Simulation summary

When zirconium atoms randomly occupying aluminum lattice sites in Al (aluminum) [Fm$\bar{3}$m] (c = 2.9/100 per lattice site, no phonons, direction-averaged) is calculated with r2SCAN + Kubo-Greenwood on PBEsol geometries, the residual electrical resistivity is 14.8 micro-ohm cm and the specific residual resistivity of the defects ρ$_{0}$/c is 5.1 μΩ cm per % of sites. We ran LDA + Kubo-Greenwood on PBEsol geometries on molybdenum atoms randomly occupying iridium lattice sites in Ir (iridium) [Fm$\bar{3}$m] (c = 12.0/100 per lattice site, no phonons, direction-averaged) (remark: spin-orbit coupling, which is left out, would probably raise it) and found that its residual electrical resistivity is 21.0 micro-ohm cm and its specific residual resistivity of the defects ρ$_{0}$/c is 1.7 μΩ cm per % of sites. When randomly placed interstitial B atoms in RuAl [Pm-3m] (11.8 per 100 lattice sites, atoms at rest, averaged over directions) is calculated with r2SCAN + Kubo-Greenwood on PBEsol geometries (remark: not checked against measurements), the residual electrical resistivity is 41.4 micro-ohm cm and the specific residual resistivity of the defects ρ$_{0}$/c is 3.5 μΩ cm per % of sites. When tungsten atoms randomly occupying titanium lattice sites in TiSi$_{2}$ (titanium disilicide) [Fddd] (Ti-site fraction 36%, overall site fraction 11.9/100, no phonons, direction-averaged) is calculated with LDA + Kubo-Greenwood on PBEsol geometries, the residual electrical resistivity is 80.1 micro-ohm cm and the specific residual resistivity of the defects ρ$_{0}$/c is 6.7 μΩ cm per % of sites. We ran PBEsol + Kubo-Greenwood on randomly placed Mg atoms on Cu sites in Cu [Fm-3m] (5.8 per 100 lattice sites, atoms at rest, averaged over directions) and found that its residual electrical resistivity is 3.4 micro-ohm cm and its specific residual resistivity of the defects ρ$_{0}$/c is 0.59 μΩ cm per % of sites. When randomly placed In atoms on Ru sites in Ru [P63/mmc] (3.1 per 100 lattice sites, atoms at rest, averaged over directions) is calculated with PBEsol + Kubo-Greenwood, the residual electrical resistivity is 21.6 micro-ohm cm and the specific residual resistivity of the defects ρ$_{0}$/c is 6.9 μΩ cm per % of sites. When randomly placed Mo atoms on Hf sites in HfN [Fm-3m] (12.0 per 100 lattice sites, or 24% of the Hf sites, atoms at rest, averaged over directions) is calculated with PBEsol + Kubo-Greenwood (remark: the true value may be far higher, owing to localization; functionals differ widely on it), the residual electrical resistivity is 250 micro-ohm cm and the specific residual resistivity of the defects ρ$_{0}$/c is 21 μΩ cm per % of sites. We ran r2SCAN + Kubo-Greenwood on PBEsol geometries on manganese atoms randomly occupying molybdenum lattice sites in Mo (molybdenum) [Im$\bar{3}$m] (concentration of 12.0 per 100 lattice sites, magnetic moments initialized parallel, no lattice vibrations, isotropic average, spin-up and spin-down channels conducting in parallel) (remark: spin mixing could raise it severalfold; functionals differ widely on it; from only two cells; some moments ended antiparallel, which may not be the lowest order; this functional tends to overestimate metals' moments) and found that its residual electrical resistivity is 25.5 micro-ohm cm and its specific residual resistivity of the defects ρ$_{0}$/c is 2.1 μΩ cm per % of sites.